Simulation summary

Crystal  Symmetry  Case  Theory  Remark  Result
Hg2Cd5S6Se  Imm2, orthorhombic  -2% [100] uniaxial strain  PBEsol  -  lowest zone-center optical phonon frequency (negative if imaginary) 19.38 cm^-1
PtCo  R-3m, rhombohedral  -  r²SCAN  -  lowest zone-center optical phonon frequency (negative if imaginary) -61.57 cm^-1
Cs2RbP  Fm-3m, cubic  -  PBEsol  doubtful  ε(0) 26.9
FeCe3N  Pm-3m, cubic  -  PBEsol  not the ground state  bulk modulus K 81 GPa
AgCd2Fe  P4/mmm, tetragonal  biaxial ε∥ = +1%, (001) plane  r2SCAN-L  -  magnetic moment 0.65 Bohr magnetons per atom
NaKSbH  P3m1, trigonal  -  r²SCAN  -  lattice constant a 5.401 angstrom; lattice constant c 4.632 angstrom; D_calc 2.623 g/cm3; average nearest-neighbor distance 2.444 angstrom; average nearest-neighbor distance for antimony atoms 1.743 angstrom
Sn6PdCuBa2  Amm2, orthorhombic  -  PET-MAD-S 1.6 (machine-learned potential)  -  mean atomic volume 27.1 A^3/atom
RbLiTe  F-43m, cubic  -  PET-OMAD-S (machine-learned potential)  -  lowest zone-center optical phonon frequency (negative if imaginary) 103.3 cm^-1
Ga4Ba2Te5Se3  Pm, monoclinic  -  PET-OMat-S (machine-learned potential)  -  bulk modulus K 20 GPa
Pt5W  P-62m, hexagonal  -  PBEsol  -  mean atomic volume 15.0 A^3/atom
C2F6O3  P-1, triclinic  at 4.5 GPa  HSE06+D3(BJ)  -  theoretical electronic band gap 7.84 eV
Cd3ZnS3Se  Pm  -  PBEsol  -  Debye temperature ΘD from the average sound velocity 228.8 K
Rb4SSe  P4/mmm, tetragonal  biaxial ε∥ = -1%, (001) plane  HSE03+SOC  -  lowest zone-center optical phonon frequency (negative if imaginary) 46.81 cm^-1
GaAg2Ca3  P4/mmm, tetragonal  -  optB86b-vdW  -  ΔHf -0.39 eV per atom
GaIn4Sb3Te3  Pmm2, orthorhombic  -  r²SCAN  -  ΔHf -0.33 eV per atom
MnCaSi2O6  R-3, rhombohedral  -  LC-ωPBE  without LO-TO splitting  ω_max(Γ) 1112 cm^-1
GaInPd2  P4/mmm, tetragonal  -  PBEsol  -  room-temperature resistivity 18.1 uOhm cm
BeHgZnS3  P3m1  -  PET-OMAD-S+D3(BJ) (machine-learned potential)  -  ΔHf -0.67 eV per atom
TaRbSBr4  C2, monoclinic  -  r2SCAN+D3(BJ)  -  mean atomic volume 31.0 A^3/atom
Al3WTa2  R-3m, rhombohedral  -  r2SCAN+SOC  -  average DOS within approximately ±0.2 eV of the Fermi level 0.522 states/eV per atom
PbBi3Zr4La4  I4mm, tetragonal  -  PET-MAD-S 1.6 (machine-learned potential)  -  ΔHf -0.69 eV per atom
Mo2CaSrO8  I-4, tetragonal  -  HSE06  doubtful: it includes the strain energy of another functional's geometry  ΔE_mix vs. I41/a CaMoO4 and I41/a SrMoO4 7.394 meV/atom
LiS8  P-1  at 1.5 GPa  HSE06+D3(BJ)  -  theoretical electronic band gap 0.00 eV
NiGaLa2O6  R-3, rhombohedral  -  PBEsol  -  magnetic moment 0.10 Bohr magnetons per atom
Li3H3I2ClBr3  Cm, monoclinic  biaxial ε∥ = +0.5%, (001) plane  AM05  -  ΔE vs. the undeformed cell 0.080 meV/atom; average in-plane normal stress (+ tensile, − compressive) 0.111 GPa
VCsOBrCl3  P1, triclinic  -  HSE06  -  ΔE_mix vs. C2 CsVOCl4 and C2 CsVOBr4 1.718 meV/atom
InLiO2  R-3m, rhombohedral  -  PBEsol+D3  -  average electron effective mass 0.31 m_e
GaScF6  Fm-3m, cubic  keeping the ScAlF6 lattice  G0W0+BSE  -  Eb^exc of the direct-exciton ground state 3.012 eV; spectral position of the lowest-energy bright exciton 9.726 eV; BSE refractive index at 589 nm 1.450
SnCd3SSe3  R3m  on the lattice of SnGe3SSe3  r²SCAN  doubtful: it relaxed to a cell whose proportions differ from the given one's by over 8%  average DOS within approximately ±0.2 eV of the Fermi level 0.097 states/eV per atom
BaAuNaTe2  P2/c, monoclinic  -  r²SCAN  -  mean atomic volume 36.1 A^3/atom
Y2Sc2CSn2  I4/mmm, tetragonal  -  PBEsol  -  ΔHf -0.90 eV per atom
Cu2Pd3Ge  Cmmm, orthorhombic  -3% [010] uniaxial strain  r2SCAN+SOC  -  theoretical electronic band gap 0.00 eV